First-principles data

An isolated sheet of rhombohedral SSeTa (#160) (4 layers) was studied in r2SCAN+D3(BJ), where its calculated band-gap energy equals 0.00 eV. Experiment gives bulk SSeTa (phase not stated) a band gap of 0 eV (a metal, no gap).
a rhombohedral AsCTi2(11-20) slab (#166) (9.5 Å film) was studied in r2SCAN, where its calculated band-gap energy equals 0.00 eV.
Within r2SCAN, a hexagonal Ba2Li2PSb(11-20) slab (#187) (9.4 Å film) is found to have a calculated band-gap energy of 1.09 eV.
rhombohedral Al3GaMg2O8 (#166) was studied in GW (G0W0 from r2SCAN), where its calculated band-gap energy equals 7.41 eV.